Computed values

Mg2ZrPt3 [No. 164]; r²SCAN; ε″ (interband, 0.5 eV): 121; ε″ (interband, 0.75 eV): 48; ε″ (interband, 1 eV): 24; ε″ (interband, 1.25 eV): 14; ε″ (interband, 1.5 eV): 11; ε″ (interband, 2 eV): 8.2
CaCu2In5 [Immm]; r²SCAN; ε″ (interband, 0.5 eV): 46; ε″ (interband, 0.75 eV): 52; ε″ (interband, 1 eV): 49; ε″ (interband, 1.25 eV): 55; ε″ (interband, 1.5 eV): 50; ε″ (interband, 2 eV): 29
VCr [No. 74]; r²SCAN; ε″ (interband, 0.5 eV): 67; ε″ (interband, 0.75 eV): 47; ε″ (interband, 1 eV): 32; ε″ (interband, 1.25 eV): 20; ε″ (interband, 1.5 eV): 17; ε″ (interband, 2 eV): 24
orthorhombic OsB2 [Pmmn]; r²SCAN; ε″ (interband, 0.5 eV): 7.2; ε″ (interband, 0.75 eV): 9.7; ε″ (interband, 1 eV): 11; ε″ (interband, 1.25 eV): 15; ε″ (interband, 1.5 eV): 21; ε″ (interband, 2 eV): 26
CuAsTeO6 [No. 163]; r²SCAN+U; ε″ (interband, 0.5 eV): 0.45; ε″ (interband, 0.75 eV): 0.95; ε″ (interband, 1 eV): 1.3; ε″ (interband, 1.25 eV): 1.8; ε″ (interband, 1.5 eV): 1.6; ε″ (interband, 2 eV): 2.1
CaScPd [P4/nmm]; r²SCAN; ε″ (interband, 3 eV): 6.2; ε″ (interband, 5 eV): 7.1
ordered ScSe0.25S0.75 [No. 65]; r²SCAN; ε″ (interband, 3 eV): 1.1; ε″ (interband, 5 eV): 6.6
La8Sb4AsSe3 [No. 166]; r²SCAN+rVV10; ε″ (interband, 3 eV): 8.4; ε″ (interband, 5 eV): 7.6
MgRh2IrB [P4/mmm]; r²SCAN; ε″ (interband, 3 eV): 15; ε″ (interband, 5 eV): 6.3
Hf4Zr3 [No. 176]; r²SCAN; ε″ (interband, 0.5 eV): 22; ε″ (interband, 0.75 eV): 45; ε″ (interband, 1 eV): 43; ε″ (interband, 1.25 eV): 32; ε″ (interband, 1.5 eV): 31; ε″ (interband, 2 eV): 28
Zn2Ga6Al [R3]; r²SCAN; ε″ (interband, 3 eV): 8.3; ε″ (interband, 5 eV): 2.2
CuAl [No. 59]; r²SCAN; ε″ (interband, 3 eV): 18; ε″ (interband, 5 eV): 7.0
yttrium platinum borocarbide [No. 139]; r²SCAN; ε″ (interband, 0.5 eV): 11; ε″ (interband, 0.75 eV): 12; ε″ (interband, 1 eV): 8.7; ε″ (interband, 1.25 eV): 8.9; ε″ (interband, 1.5 eV): 10; ε″ (interband, 2 eV): 9.8
YCoP [No. 194]; r²SCAN; ε″ (interband, 0.5 eV): 35; ε″ (interband, 0.75 eV): 53; ε″ (interband, 1 eV): 24; ε″ (interband, 1.25 eV): 21; ε″ (interband, 1.5 eV): 20; ε″ (interband, 2 eV): 11
ZrTaZn6 [P4/mmm]; r²SCAN; ε″ (interband, 0.5 eV): 35; ε″ (interband, 0.75 eV): 22; ε″ (interband, 1 eV): 22; ε″ (interband, 1.25 eV): 23; ε″ (interband, 1.5 eV): 19; ε″ (interband, 2 eV): 11
La2MgPt3Ge4 [No. 115]; r²SCAN; ε″ (interband, 3 eV): 13; ε″ (interband, 5 eV): 7.6